Computed values

Formula, System, Theory, Remark, Result
amorphous In-Ga oxide (In:Ga = 1:2), "Ga atom (neighbours O at 1.82, 1.84, 1.85 and 1.87 Å; nearest metal Ga at 3.01 Å; 2.05 Å from the defect) at an O vacancy (charge +2; the missing O was bonded to 1 In and 2 Ga; nearest metals Ga at 2.0 Å, Ga at 2.1 Å, In at 2.2 Å, Ga at 3.3 Å and Ga at 3.5 Å)", HSE06 on r²SCAN geometries, such values missed their lab check; a learned potential made the glass, gallium-71 quadrupolar coupling C_Q 16.3 MHz; EFG asymmetry parameter η 0.44
"Ru(0001), with a quarter layer of O in hcp hollows (2×2)", "recoil ejection of Ru from the surface, kick along the outward normal to the Ru atom, which has 9 Ru-Ru bonds to the surface and lies 1.23 Å below the highest atom, 1.01 nm² cell at 0 K, one trajectory after a recoil of 8.108 eV", r²SCAN molecular dynamics, -, ΔE_pot at 142.87 fs 6.96 eV; ΔE_pot at 181.87 fs 7.17 eV